DFT results

Li3Co2NbO6 in C2/m was studied in GGA-PBEsol, where its average DOS within approximately ±0.4 eV of the Fermi level equals 0.280 states/eV per atom, its spin polarization P close to the Fermi level equals -63.22 % and its largest single-site spin moment (m_max) equals 2.526 μB.